Calculated properties

AcBbA BcCaB-stacked bilayer In2S3 (α-In2Se3 structure) with the tetrahedral sides facing each other, εxx = εyy = +2%, atomic planes listed from the bottom, A/B/C for anions and a/b/c for cations by LDA (remark: not checked against measurements; a layer's own planes slip at some shifts, so it may keep its form only by symmetry) -> d_int (distance between the layers' facing atomic planes) 2.777 Å, ΔV (top vacuum − bottom vacuum) 32.4 mV, interlayer shear mode (SM) frequency for rigid layers 17.2 cm⁻¹, rigid-layer breathing mode frequency 27.0 cm⁻¹, ΔV (electrostatic potential averaged over atomic sites, top layer − bottom layer) 30.6 mV